Computed values

crystal, system, method, result
activated complex of the insertion RhH(CO)4(g) + SiHCl(g) → Rh(SiH2Cl)(CO)4(g), along the singlet reaction coordinate, ωB97X-D3(BJ), breaking Rh–H bond length 1.96 Å; Mayer bond index of the breaking Rh···H bond 0.29; distance between the Rh and Si atoms of the bond being made 2.70 Å; Mayer bond order of the developing rhodium–silicon bond 0.53; distance between the Si and H atoms of the bond being made 1.56 Å; Mayer bond order of the developing silicon–hydrogen bond 0.64
post-reactive complex in the gas-phase abstraction reaction of RhH(PF3)4 with CH3 to give Rh(PF3)4 and CH4, multiplicity = 2, ωB97X-D3(BJ), Rh-H internuclear distance for the bond broken in going from reactants to products 3.48 Å; Mayer bond order (MBO) of the Rh–H bond cleaved during the reaction 0.00; r(C–H) for the bond made in the reaction 1.10 Å; Mayer bond order of the C–H bond formed in the reaction 0.98
formation of Rh(CO)4 and HBr from RhH(CO)4 and a free Br atom via gas-phase abstraction, -, ωB97X-D3(BJ), Rh–H interatomic distance for the bond that reacts in the first reactant 1.58 Å; BO_Mayer(Rh–H) of the reacting bond in reactant 1 0.78; q_Hirshfeld(Rh) in the first reactant 0.16 e